{"formula": "WMo3", "sg": "P2/m", "case": "+4.5% uniaxial strain along [100]", "xc": "GGA-PBEsol", "cell parameter a [angstrom]": 2.835, "lattice parameter b [angstrom]": 4.375, "unit-cell parameter c [angstrom]": 5.137, "volumetric mass density [g/cc]": 12.51, "⟨d_NN⟩ [angstrom]": 2.695, "minimum distance from Mo to its nearest neighbors [angstrom]": 2.694}
{"formula": "NbS3TeW", "sg": "P3m1", "case": "under biaxial strain of -1% in the (0001) plane", "xc": "PBE+D3(BJ)", "cell parameter a [angstrom]": 3.196, "unit-cell parameter c [angstrom]": 12.81, "volumetric mass density [g/cc]": 7.333, "⟨d_NN⟩ [angstrom]": 2.497, "minimum distance from Te to its nearest neighbors [angstrom]": 2.881, "longest Te bond length in the first coordination shell [angstrom]": 2.881}
{"formula": "ordered W0.5Mo0.5SSe", "sg": "P3m1", "case": "under biaxial strain of +2% in the (0001) plane", "xc": "PBE+D3(BJ)", "cell parameter a [angstrom]": 3.278, "unit-cell parameter c [angstrom]": 24.70, "volumetric mass density [g/cc]": 7.253, "⟨d_NN⟩ [angstrom]": 2.462, "minimum distance from Mo to its nearest neighbors [angstrom]": 2.420, "longest Mo bond length in the first coordination shell [angstrom]": 2.535}
{"formula": "wurtzite ZnTe", "sg": "P63mc", "xc": "GGA-PBEsol", "cell parameter a [angstrom]": 4.282, "unit-cell parameter c [angstrom]": 7.049, "volumetric mass density [g/cc]": 5.725, "⟨d_NN⟩ [angstrom]": 2.628, "measured": "a = 4.31, c = 7.09 Å (hexagonal high-temperature form, high-temperature form, above 430 C); ZnTe (zincblende, F-43m): density = 5.636 g/cm³"}
{"formula": "ordered Sc0.4In0.2Al0.4N", "sg": "C2/m", "case": "under biaxial strain of -1% in the (010) plane", "xc": "GGA-PBEsol", "cell parameter a [angstrom]": 10.01, "lattice parameter b [angstrom]": 3.116, "unit-cell parameter c [angstrom]": 7.529, "volumetric mass density [g/cc]": 5.340, "⟨d_NN⟩ [angstrom]": 2.083, "minimum distance from Sc to its nearest neighbors [angstrom]": 2.110}
{"formula": "AlCdInO4", "sg": "R3m", "xc": "GGA-PBEsol", "cell parameter a [angstrom]": 3.317, "unit-cell parameter c [angstrom]": 26.93, "volumetric mass density [g/cc]": 6.178, "⟨d_NN⟩ [angstrom]": 1.995, "minimum distance from In to its nearest neighbors [angstrom]": 2.172, "longest In bond length in the first coordination shell [angstrom]": 2.208}
{"formula": "C3HfNbTa", "sg": "P3m1", "xc": "GGA-PBE", "cell parameter a [angstrom]": 3.206, "unit-cell parameter c [angstrom]": 7.843, "volumetric mass density [g/cc]": 11.62, "⟨d_NN⟩ [angstrom]": 2.254}
{"formula": "HfS4V", "case": "two-dimensional (2D) nanosheet, -0.8% in-plane uniaxial strain perpendicular to the shortest lattice vector", "xc": "GGA-PBE", "cell parameter a [angstrom]": 3.460, "lattice parameter b [angstrom]": 5.953, "⟨d_NN⟩ [angstrom]": 2.428, "geometric thickness (center to center of the outermost atoms) [angstrom]": 2.964, "minimum distance from Hf to its nearest neighbors [angstrom]": 2.517, "longest Hf bond length in the first coordination shell [angstrom]": 2.521}